{"compound": "bare cubic TaN(100), distorted", "system": "surface Ta atom (bonded to 5 N, and to O of the adsorbate; 0.1 Å below the adsorbate-free surface's top heavy atom; Ta-N 1.96 to 2.72 Å, Ta-adsorbate O 1.92 Å) beside reacted O3 (split into 3 × O (on Ta)), coverage 0.65 per nm²", "method": "RPBE ΔSCF on r²SCAN+rVV10 geometries", "remark": "its lab check passed, but had no case like this; the thin slab distorts; the surface is metastable, as it has a lower form; the slab is probably too thin, so it may be 0.4 eV off; other products may be lower", "Ta 4f7/2 relative binding energy (substrate line set to zero) [eV]": 0.17}